Computed values

rhombohedral ordered LiTa0.5Nb0.5O3 in No. 146, 60% unlike-species pairs, R3 ordering by r2SCAN+rVV10 (remark: doubtful: it includes the strain energy of another functional's geometry) → energy relative to the R3 ordering with 70% unlike pairs 108.0 meV atom⁻¹